Simulation summary

zinc-blende CdTe [F-43m], Sn on Cd's site, charge 0 by DFT-r2SCAN → QTAIM charge of a single Te atom 3.0 Å away from the defect centre -0.62 e, q_Bader(Te) averaged over 3 atoms 3.1 Å from the defect center -0.62 e, q_Bader(Cd) averaged over 12 atoms 4.7 Å from the defect center 0.59 e, q_Bader(Te) averaged over 4 atoms 5.4 Å from the defect center -0.60 e